Simulation summary

hexagonal lanthana in P-3m1, Si–Sr defect pair (Si_La–Sr_La), charge +1, spin 1/2, about C1 symmetry, nucleus: La with 7 O at 2.34 to 2.77 Å, 2.77 Å from the atom with the most spin / r2SCAN on HSE06 geometries (remark: a lower, rearranged state exists; the isotropic part lacks core polarization) / ¹³⁹La isotropic hyperfine coupling constant: -14.4 MHz / anisotropic HF constant b of ¹³⁹La (defined by A∥ = a + 2b): -1.16 MHz